Ge dangling bond (backed by two Si and one Ge) with added H near the interface of SiO2 on relaxed Si0.5Ge0.5(001), 0.9 angstroms inside the Si0.5Ge0.5 from interface 1
functional: HISS
remark: one site in one model; shallow levels aren't counted; a lower structure may be missing
charge state stable throughout the band gap of Si0.5Ge0.5: 0.00 e